Simulation summary

A neutral Cu-on-Se antisite (next to 3 Cu and 1 Ge) in TiCu6GeSe8 (space group I-4m2) (32-atom cell) was studied in LDA, where its electronic density of states near the Fermi level (within about 0.4 eV) equals 0.500 states/eV per atom.
Within HISS, Hf(Al) in chalcopyrite copper aluminum ditelluride (25% Hf) (remark: doubtful) is found to have a calculated maximum gap around the Fermi energy of 0.988 eV. As measured, undoped CuAlTe2 (I-42d) has a band gap of 2.06 eV.